Calculated properties

## CaNi2Pd2Pb6 (Amm2, orthorhombic)
HISS results
density of states within about 0.4 eV of the Fermi level: 0.406 states/eV per atom

## CaY2Au2AgIn3 (Ima2, orthorhombic)
DFT (PBEsol) results
density of states within about 0.4 eV of the Fermi level: 0.463 states/eV per atom
energy relative to the Amm2 order: -4.207 meV/atom

## Ti4GeN2 (Cmcm)
DFT (PBEsol) results
density of states within about 0.4 eV of the Fermi level: 0.489 states/eV per atom

## Mn2Pt10AsP (I4/mmm, tetragonal), AFM, alternating (101) planes
TPSS results
density of states within about 0.4 eV of the Fermi level: 0.565 states/eV per atom
largest spin moment on one atom: 3.962 μB

## FePt6Ni (P4/mmm, tetragonal)
mBEEF results
density of states within about 0.4 eV of the Fermi level: 0.894 states/eV per atom
spin polarisation near the Fermi level: -16.30 %
largest spin moment on one atom: 3.527 μB

## LaNi2C4 (I41/amd, tetragonal)
rMS-RPBEl results
density of states within about 0.4 eV of the Fermi level: 0.353 states/eV per atom

## La4Bi3Te (P2/c, monoclinic), +1% (100) biaxial strain, out-of-plane dimension fixed
DFT (PBEsol) results
density of states within about 0.4 eV of the Fermi level: 0.375 states/eV per atom
energy relative to the unstrained cell: 2.584 meV/atom
mean in-plane stress, positive in tension: 1.163 GPa

## NbWMn2 (P4/mmm, tetragonal), P4/mmm site ordering, fraction of unlike pairs = 67%
DFT-LDA results
density of states within about 0.4 eV of the Fermi level: 1.341 states/eV per atom

## Hf5TiRh8In2 (P2/m, monoclinic), biaxial ε∥ = -2.4%, (100) plane
DFT (PBEsol) results
density of states within about 0.4 eV of the Fermi level: 0.692 states/eV per atom
energy relative to the unstrained cell: 15.39 meV/atom
mean in-plane stress, positive in tension: -5.448 GPa

## LaAu7O12 (Im-3, cubic)
revTPSS results
density of states within about 0.4 eV of the Fermi level: 0.290 states/eV per atom

## Ti10TaNb (C2/m), +1.2% biaxial strain in the (001) plane
HSE12s results
density of states within about 0.4 eV of the Fermi level: 1.109 states/eV per atom

## Ni4Se (I-42m), on the lattice of Pd4Se
DFT (PBEsol) results
remark: doubtful: a control may not isolate what it is meant to, or may not be quite as described
density of states within about 0.4 eV of the Fermi level: 1.612 states/eV per atom

## Hf3TaS2Te5Se (Pm, monoclinic)
r2SCAN meta-GGA results
density of states within about 0.4 eV of the Fermi level: 0.364 states/eV per atom

## MgCd3Hf4Bi4 (Amm2, orthorhombic)
DFT (PBEsol) results
density of states within about 0.4 eV of the Fermi level: 0.442 states/eV per atom

## TiRuNiSi3 (Pm, monoclinic)
DFT (PBEsol) results
density of states within about 0.4 eV of the Fermi level: 0.445 states/eV per atom

## Zr2TiTaS8 (P-3m1)
rev-vdW-DF2 results
density of states within about 0.4 eV of the Fermi level: 0.309 states/eV per atom